Simulation summary

* BaO9Si3Sn in P-6c2: r²SCAN root-mean-square displacement of oxygen along the c axis at 298 K 0.102 Å, u_rms,⊥c(O, 298 K) 0.089 Å
* BCo3O7P in Cm: r2SCAN+U magnetization M 0.00 μB/atom